Formula, Symmetry, Case, Method, Remark, Result
CsRbAuP, P21/m, "neutral P vacancy, 32-atom cell", DFT-r2SCAN, -, average outward displacement of the defect's nearest neighbors -0.060 Å; maximum host-atom displacement 0.366 Å
Au4CoFe, Pm, -, DFT-PBEsol, -, a-axis lattice constant 3.785 Å; cell length b 4.055 Å; length of lattice vector c 6.268 Å; calculated density 16.35 g/cc; average nearest-neighbor distance ⟨dNN⟩ 2.626 Å; mean nearest-neighbour (NN) distance of gold for a coordination number of 12 2.805 Å
Al2CaSe4, I422, -, DFT-PBEsol, doubtful, hole effective mass mh* harmonically averaged over directions 0.614 m₀
ordered In0.5Ga0.5P0.5Sb0.5, P3m1, "Se substitutional on Sb, substitution level 1/9", MACE-MPA-0 (machine-learned potential), -, ΔE_sub -0.4 eV
Ag2Cu2O6Te, -, "film, in (010) orientation,, ~9 Å thick, indexed on the ordered crystal's axes, outermost Cu replaced by Cr", DFT-HSE06, doubtful, EA 3.8 eV
Li2MgTiO4, I-4m2, -, HSEsol, -, computed energy gap 3.5 eV
Ru4ScZr3, R-3m, "(10-10)-oriented surface, slab thickness = 5.3 Å", DFT-PBEsol, -, specific surface energy 2.5 J/m2
CoMoPt14, P4/mmm, "neutral Mo on the Pt site (site 5 of 5), supercell of 32 atoms", r2SCAN+rVV10, -, density of electronic states g(E) within roughly 0.4 eV on either side of the Fermi level 0.932 states/eV per atom; spin polarisation of the electronic states near the Fermi level -3.35 %; M_tot per cell 6.881 Bohr magnetons; maximum atom-resolved spin moment 2.349 Bohr magnetons
ordered Sc0.5In0.25Ga0.25N, Pmmm, -, DSH, -, computed width of the largest electronic gap close to EF 1.498 eV; computed E_LUMO − E_HOMO 1.498 eV
GeHfZr, P-62m, -, DFT-r2SCAN, -, V/N 20 Å³ per atom
ScSe2, P-1, -, PET-OMAD-S+D3(BJ) (machine-learned potential), -, V/N 23 Å³ per atom
Mg6PdRh2, P-3m1, -, PET-OMAD-S (machine-learned potential), -, V/N 17 Å³ per atom
C5Ta2WZr2, Cm, -, r2SCAN+rVV10, -, density of electronic states g(E) within roughly 0.4 eV on either side of the Fermi level 0.281 states/eV per atom
La4Ni8AgAuSb6, I-42m, -, r2SCAN-L, -, density of electronic states g(E) within roughly 0.4 eV on either side of the Fermi level 0.574 states/eV per atom
D022 VAl3, I4/mmm, "Zr substituting for Al (site 2 of 2), 3.7% Zr", DFT-r2SCAN, -, "a-axis lattice constant 3.779 Å; length of lattice vector c 8.284 Å; doped-site bond distance d_avg, averaged over the 12 nearest neighbours 2.804 Å; relative variation of the volume per atom 2.386 %"
As3Ir, Im-3, "Ni substitutional on Ir, substitution level 1/8", DFT-PBEsol, -, ΔE_sub 1.3 eV
GaMg14Nb, P-6m2, "neutral Mg vacancy (next to 12 Mg), supercell of 32 atoms", DFT-r2SCAN, "doubtful: the average over energy may be far from the value at the Fermi level itself, and can even change the other way", density of electronic states g(E) within roughly 0.4 eV on either side of the Fermi level 0.427 states/eV per atom
Al3C4Y5, P4/mbm, "Si substitutional on C (next to 1 Al), substitution level 1/16", r2SCAN+SOC, doubtful: it includes the strain energy of another functional's geometry, ΔE_sub 2.0 eV
O4PtSn, C2/m, "2D form, thickness 1 layer", r2SCAN+rVV10, -, computed energy gap 2.5 eV
AgInSe2, R-3m, "Ga substitutional on In, substitution level 1/7", AM05, -, density of electronic states g(E) within roughly 0.4 eV on either side of the Fermi level 0.341 states/eV per atom
GeO6Ti2, P42/mnm, -, r2SCAN+D3(BJ)-ATM, -, E_form -2.8 eV per atom
AlPt2Y, R-3m, "(11-20)-oriented surface, slab thickness = 6.5 Å", DFT-r2SCAN, -, density of electronic states g(E) within roughly 0.2 eV on either side of the Fermi level 0.476 states/eV per atom
CaSe5Sn4, Immm, "neutral Sn vacancy (site 2 of 2), relative to the pure elements, supercell of 30 atoms", DFT-HSE06, doubtful: it includes the strain energy of another functional's geometry, defect formation enthalpy ΔHf 0.9 eV
AsGaSZn, R3m, "(11-20)-oriented surface, slab thickness = 9.8 Å", DFT-HSE06, -, E_vac − E_VBM 5.9 eV